Calculated properties

| Compound | Case | Theory | Remark | log10 of the ratio of the uptake rate on Ru(0001) to that on SiOCH at 150 °C | log10 of the ratio of the uptake rate on Ru(0001) to that on SiOCH at 250 °C |
|---|---|---|---|---|---|
| clean Ru(0001) vs. methylated amorphous SiO₂ as a proxy for SiOCH, with Si-CH₃ and OH densities of 2.8 and 1.4 nm⁻² | initial uptake of RuO4 after the inhibitor (dimethylamino)trimethylsilane (100 Pa; a full layer wherever it stays), precursor at 10 Pa | transition-state theory on optB88-vdW//r²SCAN+rVV10 (no better than guessing on published processes) | r2SCAN+rVV10 missed its lab check on sticking probabilities; first steps on ideal surfaces, not a film's selectivity; one patch of a glass that a learned potential made; the slab may have a lower form; this approach missed its lab check on selectivity; uptake on Ru(0001) may be too high; uptake on SiOCH is rough | 11.8 | 11.1 |